DFT results

PBEsol predicts that wurtzite SiGe (P63mc) has a Hill shear modulus of 56.81 GPa, an aggregate Young's modulus Y (VRH) of 138.2 GPa, a C11 of 166.9 GPa, a C12 of 46.21 GPa and a C13 of 28.57 GPa.

PBE predicts that Al3NO3 (R-3m) (+2% uniaxial strain along [0001]) has a calculated smallest direct gap of 3.988 eV.

GW (G0W0 from PBE) predicts that ScLuO3 (P3m1) (remark: doubtful: the result may have an error that comes from the set-up or the analysis) has a calculated band gap of 4.56 eV.

LDA gives VRuS4 (P21/c) (pressurized to 5 GPa) a calculated band gap of 0.00 eV.